Calculations on ordered W0.5Mo0.5O3 (space group P21/m) (P21/m configuration, 33% heteroatomic pairs) with hybrid DFT (HSE06) (remark: doubtful: it includes the strain energy of another functional's geometry) yield an energy difference ΔE with respect to the P21/m arrangement having 0% dissimilar-atom pairs of -0.239 meV atom⁻¹.